Formula & System & Method & Remark & Smallest-magnitude ¹¹B A-tensor principal component [MHz] & Principal ¹¹B hyperfine coupling constant with the second-largest absolute value [MHz] & Largest-magnitude principal value of the ¹¹B hyperfine tensor [MHz] & Core contribution to A_iso(¹¹B) [MHz] \\
\hline
c-BN & vacancy on the B sublattice complexed with S on the N site (V_{B}–S_{N}), charge +1, spin 1/2, about Cs symmetry, nucleus: B with 4 N at 1.54 to 1.56 Å, 1.54 Å from the atom with the most spin, mean of 2 alike & HSE & may be spin-contaminated; in a test radical the isotropic part was over 25% off the all-electron value & -12.5 & -20.5 & -21.8 & 1.40 \\